Simulation summary

| Compound | Symmetry | Functional | Result |
|---|---|---|---|
| ErWC2 | Pnma, #62 | DFT (r2SCAN) | interband ε2 (3 eV) 14; interband ε2 (5 eV) 8.5 |
| Co3Sn2Se2 | R-3m, #166 | DFT (r2SCAN) | interband ε2 (3 eV) 16; interband ε2 (5 eV) 11 |
| Ti2CuSi2 | C2/m, #12 | DFT (r2SCAN) | interband ε2 (3 eV) 14; interband ε2 (5 eV) 11 |
| Y2PdGa | Amm2, #38 | DFT (r2SCAN) | interband ε2 (0.5 eV) 58; interband ε2 (0.75 eV) 52; interband ε2 (1 eV) 43; interband ε2 (1.25 eV) 28; interband ε2 (1.5 eV) 19; interband ε2 (2 eV) 16 |
| TiMoGa6 | P4/mmm, #123 | DFT (r2SCAN) | interband ε2 (0.5 eV) 7.1; interband ε2 (0.75 eV) 19; interband ε2 (1 eV) 18; interband ε2 (1.25 eV) 20; interband ε2 (1.5 eV) 27; interband ε2 (2 eV) 23 |
| Y4PdAl3 | P4/mmm, #123 | DFT (r2SCAN) | interband ε2 (0.5 eV) 25; interband ε2 (0.75 eV) 31; interband ε2 (1 eV) 38; interband ε2 (1.25 eV) 28; interband ε2 (1.5 eV) 29; interband ε2 (2 eV) 27 |
| Pd8Se2S | C2/m, #12 | DFT (r2SCAN) | interband ε2 (3 eV) 13; interband ε2 (5 eV) 5.4 |
| L21 PrCu2In | - | DFT (r2SCAN) | interband ε2 (0.5 eV) 36; interband ε2 (0.75 eV) 33; interband ε2 (1 eV) 24; interband ε2 (1.25 eV) 20; interband ε2 (1.5 eV) 17; interband ε2 (2 eV) 22 |